Calculated properties

AuInSe₂ (R3̄m) by the study of doping limits (r²SCAN+rVV10, against HSE06's band edges) → n-type doping limit below the conduction-band bottom 0.06 eV
Hf2(CN2)N2 (P-3m1) by the study of doping limits (r²SCAN, against HSE06's band edges) → n-type doping limit below the conduction-band bottom 0.56 eV, p-type doping limit above the valence-band top 0.70 eV
Ge₄Se₃S (Pm) by the study of doping limits (r²SCAN+rVV10, against HSE06's band edges) → n-type doping limit below the conduction-band bottom 0.58 eV, p-type doping limit above the valence-band top -0.37 eV
NaInS₂ (R3̄m) by the study of doping limits (r²SCAN+rVV10, against HSE06's band edges) → n-type doping limit below the conduction-band bottom 0.14 eV, p-type doping limit above the valence-band top 0.50 eV, higher doping limit 0.50 eV
Zr7O11N2 (P1) by the study of doping limits (r²SCAN, against HSE06's band edges) → n-type doping limit below the conduction-band bottom 1.51 eV, p-type doping limit above the valence-band top 3.07 eV
spinel Y₂ZnSe₄ by the study of doping limits (r²SCAN+rVV10, against HSE06's band edges) → n-type doping limit below the conduction-band bottom -1.00 eV, p-type doping limit above the valence-band top 0.26 eV
Lu₆Ge₄O₁₇ (P2/c) by the study of doping limits (r²SCAN, against HSE06's band edges) → n-type doping limit below the conduction-band bottom 1.17 eV, p-type doping limit above the valence-band top 0.99 eV
NaGaP (C2/m) by the study of doping limits (r²SCAN, against HSE06's band edges) → n-type doping limit below the conduction-band bottom -0.11 eV, p-type doping limit above the valence-band top -0.39 eV, lower doping limit -0.39 eV
SrSnS₃ (Pnma) by the study of doping limits (r²SCAN, against HSE06's band edges) → n-type doping limit below the conduction-band bottom -0.23 eV, p-type doping limit above the valence-band top 0.35 eV
Ga₂GeSe (I4̄2d) by the study of doping limits (r²SCAN+rVV10, against HSE06's band edges) → n-type doping limit below the conduction-band bottom 0.22 eV, p-type doping limit above the valence-band top 0.13 eV, lower doping limit 0.13 eV
RbTiWO5F (Ima2) by the study of doping limits (r²SCAN, against HSE06's band edges) → n-type doping limit below the conduction-band bottom 1.29 eV
ScInSe₃ (Cmc2₁) by the study of doping limits (r²SCAN+rVV10, against HSE06's band edges) → n-type doping limit below the conduction-band bottom -0.29 eV, p-type doping limit above the valence-band top 0.25 eV
Si₂BSb (I4̄2d) by the study of doping limits (r²SCAN, against HSE06's band edges) → n-type doping limit below the conduction-band bottom -0.08 eV, p-type doping limit above the valence-band top 0.22 eV, higher doping limit 0.22 eV
B6As (R-3m) by the study of doping limits (r²SCAN, against HSE06's band edges) → n-type doping limit below the conduction-band bottom 0.148 eV, p-type doping limit above the valence-band top -0.87 eV
SbB₃O₆ (C2) by the study of doping limits (r²SCAN, against HSE06's band edges) → n-type doping limit below the conduction-band bottom 1.14 eV, p-type doping limit above the valence-band top 0.66 eV
ZnInAlSe₄ (I4̄) by the study of doping limits (r²SCAN, against HSE06's band edges) → n-type doping limit below the conduction-band bottom 0.19 eV, p-type doping limit above the valence-band top 0.95 eV, higher doping limit 0.95 eV
Ca₃SnTe₄ (P4/mmm) by the study of doping limits (r²SCAN, against HSE06's band edges) → n-type doping limit below the conduction-band bottom 0.52 eV, p-type doping limit above the valence-band top -0.53 eV
HgZnGe₂As₄ (I4̄) by the study of doping limits (r²SCAN+rVV10, against HSE06's band edges) → n-type doping limit below the conduction-band bottom -0.34 eV, p-type doping limit above the valence-band top -0.01 eV
Mg2C (Fm-3m) by the study of doping limits (r²SCAN, against HSE06's band edges) → n-type doping limit below the conduction-band bottom -0.05 eV, p-type doping limit above the valence-band top 0.19 eV
LiCl (P63mc) by the study of doping limits (r²SCAN+rVV10, against HSE06's band edges) → n-type doping limit below the conduction-band bottom 0.47 eV, p-type doping limit above the valence-band top 0.63 eV
chalcopyrite MgSiAs₂ (I4̄2d) by the study of doping limits (r²SCAN+rVV10, against HSE06's band edges) → n-type doping limit below the conduction-band bottom 0.04 eV, p-type doping limit above the valence-band top 0.04 eV
Co2Ge3Se3 (R-3) by the study of doping limits (r²SCAN, against HSE06's band edges) → n-type doping limit below the conduction-band bottom 0.114 eV, p-type doping limit above the valence-band top -0.71 eV
ZnGa2S4 (P-42m) by the study of doping limits (r²SCAN, against HSE06's band edges) → n-type doping limit below the conduction-band bottom 0.53 eV, p-type doping limit above the valence-band top 1.14 eV
Cd2Si2As3P (C2) by the study of doping limits (r²SCAN+rVV10, against HSE06's band edges) → n-type doping limit below the conduction-band bottom 0.19 eV, p-type doping limit above the valence-band top -0.26 eV
Ag₂CdSiTeSe₃ (Cm) by the study of doping limits (r²SCAN+rVV10, against HSE06's band edges) → n-type doping limit below the conduction-band bottom 0.57 eV, p-type doping limit above the valence-band top 0.06 eV, lower doping limit 0.06 eV
Mg₃Ta₂O₈ (R3̄m) by the study of doping limits (r²SCAN, against HSE06's band edges) → n-type doping limit below the conduction-band bottom 0.57 eV, p-type doping limit above the valence-band top 2.56 eV
CdZnGe₂As₄ (I4̄) by the study of doping limits (r²SCAN, against HSE06's band edges) → n-type doping limit below the conduction-band bottom -0.24 eV, p-type doping limit above the valence-band top -0.11 eV
Zn₂GeS₄ (I4̄2m) by the study of doping limits (r²SCAN, against HSE06's band edges) → n-type doping limit below the conduction-band bottom 0.96 eV, p-type doping limit above the valence-band top 0.79 eV, higher doping limit 0.96 eV
NaTmTe2 (R-3m) by the study of doping limits (r²SCAN+rVV10, against HSE06's band edges) → n-type doping limit below the conduction-band bottom -0.60 eV, p-type doping limit above the valence-band top -0.19 eV
CuIn₂S₃I (Cm) by the study of doping limits (r²SCAN, against HSE06's band edges) → n-type doping limit below the conduction-band bottom 0.085 eV, p-type doping limit above the valence-band top 0.13 eV
K6Pb2O5 (P-1) by the study of doping limits (r²SCAN, against HSE06's band edges) → n-type doping limit below the conduction-band bottom 0.26 eV
rhombohedral B₄C by the study of doping limits (r²SCAN, against HSE06's band edges) → n-type doping limit below the conduction-band bottom 2.40 eV, p-type doping limit above the valence-band top 0.47 eV